First-principles data

interstitial H near the interface of HfO2 on GaAs(110) (6.2 Å into the GaAs from interface 2, the lower (110) face of GaAs against HfO2, bonded to 1 As + 1 Ga at charge +1, bonded to 1 Ga at charge -1) was studied in r2SCAN meta-GGA (remark: one site in one model; one charge is only metastable; its depth differs with its charge; the same calculation in HSE06 missed its lab check), where its +1/0 CTL relative to the GaAs VBM equals 0.98 eV.
Within r2SCAN meta-GGA, an As dangling bond (backed by two Ga and one Al) with added H near the interface of Al2O3 on As-terminated GaAs(001) (1.0 Å into the GaAs from interface 2, the lower As-terminated (001) face of GaAs against Al2O3) (remark: one site in one model; one charge is only metastable; a lower structure may be missing; leaves out a rebonding of the stack that the other functionals include; the same calculation in HSE06 missed its lab check) is found to have a +2/0 CTL relative to the GaAs VBM of -0.07 eV.